Simulation summary

When tetragonal In4 Pd1 Zr3 in #123 is calculated with r²SCAN, the bulk modulus is 107 GPa.
When triclinic Ag1 Al5 in #2 is calculated with r²SCAN, the bulk modulus is 95 GPa.
When tetragonal Ho2 In8 Rh1 in #123 is calculated with r²SCAN, the bulk modulus is 72 GPa.
We ran r²SCAN on monoclinic Ba2 Bi1 O6 Pd1 in #12 and found that its bulk modulus is 97 GPa.
We ran r²SCAN on orthorhombic Al3 Fe1 Si2 in #60 and found that its bulk modulus is 126 GPa.
We ran r2SCAN+U on monoclinic Mo1 O9 P3 in #9 and found that its bulk modulus is 50 GPa.
We ran r2SCAN+rVV10 on monoclinic C₅H₈N₂O₃ in #4 and found that its bulk modulus is 20 GPa.
We ran r²SCAN on rhombohedral Fe8 Ti1 Y3 in #160 and found that its bulk modulus is 112 GPa.
When CoSn in Pnma is calculated with r²SCAN, the bulk modulus is 99 GPa.
We ran r²SCAN on tetragonal Au5 Sc1 Zn4 in #123 and found that its bulk modulus is 129 GPa.
We ran r²SCAN on orthorhombic Cu3 Pt1 Y4 in #25 and found that its bulk modulus is 79 GPa.
When Ba2P2S6 in P21/c is calculated with r2SCAN+rVV10, the bulk modulus is 29 GPa.